cubic indium mononitride, at 2.5 gigapascals; r2SCANh; calculated band gap Eg: 0.54 eV; vs measured: InN (zincblende, F-43m) at ambient pressure: band gap 0.61 eV (direct)
Ca2La4NOSn2 in I4/mmm, No. 139; r2SCAN (remark: without LO-TO splitting); ω_max(Γ): 338 1/cm